First-principles data

At the revTPSS level, CuAl2-type chromium diantimonide (FM ordering) shows a computed band gap of 0.0 eV. Experimentally, CrSb2 (Pnnm) has a band gap of 0.16 eV (300 to 550 K, thermal gap, resistivity versus temperature).

At the SCAN level, W2Mn3Si in P63/mmc (-1.2% uniaxial strain along [0001]) shows a computed band gap of 0.0 eV.

At the RPBE+D3 level, Cd2SeTe in R3m shows a computed band gap of 0.5 eV.

At the PW91 level, TiSi (titanium monosilicide) in Fm-3m shows a computed band gap of 0.0 eV. In the lab, TiSi (Pnma) shows a band gap of 0 eV (metallic, no gap).

According to LDA, WSeTe in P-6m2 (-1.5% biaxial strain in the (0001) plane) has a computed band gap of 0.6 eV.

According to PBE, Zr2MnCoSe2 (zirconium manganese cobalt selenide) in R3m (biaxially strained by -1% in the (0001) plane) has a computed band gap of 0.0 eV.

According to PBEsol, the Pd-Ir compound PdIr in R-3m (biaxially strained by +1.2% in the (0001) plane) has a computed band gap of 0.0 eV.

According to HSE06, SnSi11 (tin silicide) in R3 (biaxially strained by +4.5% in the (0001) plane) (remark: doubtful: the step to a band edge, which was taken from another method's bands, may not hold here) has a computed band gap of 0.7 eV.

According to mBJ, Sn2Pb4P2O13 in Imm2 has a computed band gap of 1.9 eV.

At the HSE06@PBE level, Ga2AlAs3 in Cm shows a computed band gap of 1.5 eV.

At the PBE level, Sn2Pb2Se3S in I4/mmm (1 GPa) shows a computed band gap of 0.0 eV.

At the PW91 level, ScCu2InO4 (scandium copper indium oxide) in C2/m shows a computed band gap of 1.2 eV.